DFT results

Compound & Case & Theory & Remark & Smallest of the three pseudocubic lattice parameters [Å] & Intermediate pseudocubic lattice parameter [Å] & Largest pseudocubic lattice parameter [Å] \\
\hline
tetragonal (P42/nmc) HfO2 with Ce on 6.25% of the cation sites & clamped to the polar phase's (111) plane at -3% biaxial strain, in its own lowest orientation, one quasi-random Hf30Ce2O64 cell & r²SCAN & not checked against measurements; the tetragonal cell is distorted, and is tetragonal only on average & 5.140 & 5.148 & 5.291 \\
Ba/Ta co-substituted ZrO$_{2}$ (monoclinic, P21/c) with cation fractions of 3.12% and 6.25%, respectively & fully relaxed, single Zr$_{29}$Ta$_{2}$BaO$_{64}$ SQS & LDA & not checked against measurements & 5.095 & 5.196 & 5.234 \\
P21/c-phase Hf$_{0.5}$Zr$_{0.5}$O$_{2}$ with an uncompensated oxygen-vacancy concentration of 3.12% of oxygen sites & fully relaxed, single Hf$_{16}$Zr$_{16}$O$_{62}$ SQS & r²SCAN & not checked against measurements & 5.127 & 5.207 & 5.293 \\
P21/c HfO$_{2}$ & in-plane lattice fixed to the polar phase's (101) plane at -3% biaxial strain, most stable orientation of this phase & r²SCAN & not checked against measurements; the monoclinic phase is strongly distorted & 4.879 & 5.206 & 5.482 \\
tetragonal (P42/nmc) Hf0.5Zr0.5O2 with Fe on 18.8% of the cation sites and compensating vacancies on 4.69% of the O sites & stress-free, one quasi-random Hf13Zr13Fe6O61 cell & PBEsol & not checked against measurements; the tetragonal cell is distorted, and is tetragonal only on average & 5.050 & 5.075 & 5.130 \\
Ba/W co-substituted ZrO$_{2}$ (monoclinic, P21/c) with cation fractions of 6.25% and 6.25%, respectively & fully relaxed, single Zr$_{28}$Ba$_{2}$W$_{2}$O$_{64}$ SQS & r²SCAN & not checked against measurements & 5.201 & 5.225 & 5.454 \\
antipolar orthorhombic Pbca Hf$_{0.75}$Zr$_{0.25}$O$_{2}$ with an uncompensated oxygen-vacancy concentration of 1.56% of O sites & fully relaxed, single Hf$_{24}$Zr$_{8}$O$_{63}$ SQS & r²SCAN & not checked against measurements & 5.016 & 5.063 & 5.239 \\
polar orthorhombic (Pca21) Hf$_{0.5}$Zr$_{0.5}$O$_{2}$ with Sc on 6.25% of the cation sites and compensating vacancies on 1.56% of the O sites & polar-phase (001) in-plane lattice, ε$_{∥}$ = -1%, this phase in its lowest-energy epitaxial orientation, single quasirandom Hf$_{15}$Zr$_{15}$Sc$_{2}$O$_{63}$ supercell & LDA & not checked against measurements & 4.946 & 5.060 & 5.135 \\